formula & case & functional & result \\
\hline
gaseous RuH2(PF3)2 & name: dihydridobis(trifluorophosphine)ruthenium & ωB97X-D3(BJ) & distance between the central Ru atom and a coordinating H atom 1.555 Å; distance between the central Ru atom and a coordinating P atom 2.191 Å; ∠H–Ru–H 92 deg; hydrogen–ruthenium–phosphorus angle 80 deg; ∠P–Ru–P 152 deg \\
gaseous RuHF⁺ & quartet, cation of: fluorohydridoruthenium & ωB97X-D3(BJ) & ruthenium–hydrogen distance 1.546 Å; ruthenium–fluorine distance 1.775 Å; fluorine–ruthenium–hydrogen angle 92 deg \\
gaseous RuH & name: ruthenium monohydride & ωB97X-D3(BJ) & ruthenium–hydrogen distance 1.605 Å \\
gaseous RuH2(PF3)4 & - & PBE0-D3(BJ) & r(Ru-H) between the central atom and the ligand 1.634 Å; shortest Ru-P bond in the coordination sphere of the central atom 2.208 Å; longest center-to-ligand Ru-P distance 2.241 Å; partial charge on the central Ru from IAO population analysis -0.14 e; q_Bader(Ru), central atom 0.10 e \\